First-principles data

When nitrogen diffusion along the (11-21)[1-100] symmetric tilt grain boundary in hexagonal close-packed titanium is calculated with PBEsol (remark: the same calculation in r2SCAN missed its lab check), the E(N_i) − E(most stable N state there) is 0.00 eV.